DFT results

compound; case; functional; remark; result
(100) silicon with a 2×1 dimer reconstruction and every dimer atom singly F-terminated; "etch step (*Si)2(*SiF)SiF + HF(g) → (*Si)(*SiF)SiF2 + *SiH (HF breaking the Si-Si back bond; doped with P; P in place of a subsurface Si, two bonds from the site), cell area 1.18 nm²"; RPBE//r2SCAN+rVV10; "r2SCAN+rVV10 missed its lab check on barriers; a state is metallic, and so sensitive to the k-mesh; for very heavy doping, and the dopant's effect is uncertain by about 0.1 eV"; "intrinsic activation barrier (referenced to the adsorbed reactants) 1.59 eV; saddle-point energy relative to the separated-reactant asymptote 1.59 eV; reverse activation barrier 1.67 eV"
Si₀.₅Ge₀.₅(100)-2×1 capped with one H per dimer atom; "etch step (*Ge)Ge(OH)3 + H2O(g) + H2O(g) → *GeH + Ge(OH)4(g) + H2O(g) (H2O breaking the last Ge-Ge back bond, with a second H2O as the proton's relay; once the site has reacted with 2 H2O), 1.22 nm² supercell"; ωB97M-V//r2SCAN+rVV10; "r2SCAN+rVV10 missed its lab check on barriers; a higher saddle may lie on the way; a lower path may exist; one random arrangement of the alloy"; "ΔE‡ relative to the adsorbed state 1.97 eV; saddle-point energy relative to the separated reactants 1.05 eV; reverse reaction barrier with the products still adsorbed 1.71 eV"
α-cristobalite SiO2(101) with 4.9 single silanols per nm²; "reaction O-SiMe2(NMe2)* + H → O-SiMe(NMe2)(CH2)* + H2 (hydrogen abstraction by a radical; following O-H* + SiMe2(NMe2)2 → O-SiMe2(NMe2)* + HNMe2; the grafted Si is bonded to one O of the surface), 1.63 nm² cell"; HSE06-D3(BJ)//r2SCAN+rVV10; not checked against measurements; "transition-state energy relative to the adsorbed state 0.42 eV; ΔE_TS with reactants at infinite separation as reference 0.36 eV; reverse activation barrier measured from the adsorbed final state 0.40 eV; E_a,overall incl. desorption (largest energy increase from any state to a later one) 0.42 eV"
amorphous Si3N4 with 4.3 NH2 and 4.3 NH per nm²; "reaction [C5H7O2]* + Mo(NtBu)2(NMe2)2 → NMe2* + [C5H7O2]Mo(NtBu)2(NMe2) (Mo(NtBu)2(NMe2)2 = bis(tert-butylimido)bis(dimethylamido)molybdenum) at a full inhibitor layer of acetylacetone (enol) (bound by Hacac + NH2* → C5H7O2* + NH3; 3.4 per nm²), less one molecule per cell,, 1.16 nm² cell"; HSE06-D3(BJ)//r2SCAN+rVV10; "not checked against measurements; crowded by its periodic images; from a constrained structure, not a true saddle; its edge-sharing tetrahedra may be unusually reactive; one patch of a glass that a learned potential made; the slab has a lower form"; ΔE‡ (from the adsorbed state) 4.80 eV